Computed values

At the DFT (r2SCAN) level, trigonal CaZn7O8 (space group P3m1, trigonal) shows a volume of 12 Å³ per atom.
At the r²SCAN, of the electrons alone, at long wavelengths level, orthorhombic Mg3Te2I2 (space group Pmn21, orthorhombic) shows a birefringence of 0.024 and a refractive index of 2.090.
At the r²SCAN+rVV10 level, tetragonal ThOSe (space group P4/nmm, tetragonal) shows a shear modulus of 67 GPa and a Young's modulus of 171 GPa.
According to hybrid DFT (HSE06), triclinic TlGa3Al4I16 (space group P1, triclinic) has a calculated band gap of 4.0 eV.
According to r²SCAN+rVV10, LaTiSiO4N (space group Cc) has a net magnetic moment of 0.0 μB per atom.
At the r²SCAN+rVV10 level, cubic NOF3 (space group Pa-3, cubic) shows a calculated band gap of 5.9 eV.
According to DFT (r2SCAN), tetragonal Cd2Si3Se4S4 (space group P-4, tetragonal) has a net magnetic moment of 0.0 μB per atom.
Experiment gives LiVO2 (R-3m) a density of 4.4 g/cm³. At the r²SCAN+U level, monoclinic LiVO2 (space group C2/m, monoclinic) shows a density of 4.17 g/cm³ and an energy above competing phases of -26 meV/atom.